Calculated properties

| Crystal | Symmetry | experiment | Method | Bulk modulus K [GPa] |
|---|---|---|---|---|
| LuBi₂O₄Cl | P4/mmm | - | GGA-PBE | 68 |
| NaIrAl2 | Fm-3m | - | r²SCAN | 128 |
| Ba3GeSi2O9 | Cm | - | r²SCAN | 64 |
| NbOBr2 | C2 | - | r²SCAN+rVV10 | 33 |
| V₃O₂N₂H | P-6m2 | - | GGA-PBE | 250 |
| sulfur(IV) oxide | Aea2 | - | r²SCAN+rVV10 | 12 |
| Hf₃Ga₂ | Cmmm | - | r²SCAN | 122 |
| Ba2MnPuO6 | Fm-3m | - | r²SCAN+U | 115 |
| L10 iron palladium | - | - | r²SCAN | 179 |
| SnVF₈ | Cmmm | - | r²SCAN+rVV10 | 59 |
| PrThAsTe | R3m | - | r²SCAN+rVV10 | 77 |
| SrAlSi | P-6m2 | - | r²SCAN | 56 |
| V₂Al | I4/mmm | - | r²SCAN | 126 |
| LiPdSn4 | I4/mcm | - | r²SCAN | 57 |
| UVN₂ | Pnma | - | r²SCAN | 244 |
| thallium hexachlorohafnate | Fm-3m | - | r²SCAN+rVV10 | 23 |
| ScHfW₆N₂ | P4mm | - | r²SCAN | 282 |
| MnSiO₄ | C2/m | - | r²SCAN+U | 165 |
| Lu2Os3Ir | P63/mmc | - | r²SCAN | 235 |
| CsAgCdS₂ | Cmme | - | r²SCAN+rVV10 | 25 |
| LaBe₂N₂ | I4/mcm | - | r²SCAN | 136 |
| Th₂AuAl₃ | P6/mmm | - | r²SCAN | 92 |
| LiEu2NiN2 | Pmmm | - | r²SCAN | 90 |
| BaPd₂Ge₂ | I4/mmm | - | r²SCAN | 50 |
| Zr₂Au | I4/mmm | - | GGA-PBE | 121 |
| PdAlS₂ | P2₁/m | - | r²SCAN | 86 |
| HgAu2SiTe4 | I-4 | - | r²SCAN+rVV10 | 24 |
| α-aluminium oxide | R-3c | bulk modulus 253 GPa (trigonal) | r²SCAN+U | 256 |
| Ni₆Zn₂B | P-3m1 | - | r²SCAN | 192 |
| NaCaBi | P6₃/mmc | - | r²SCAN+rVV10 | 32 |
| MgRuRhSb | P4/nmm | - | r²SCAN | 176 |
| TiReB₄ | P6₃mc | - | GGA-PBE | 276 |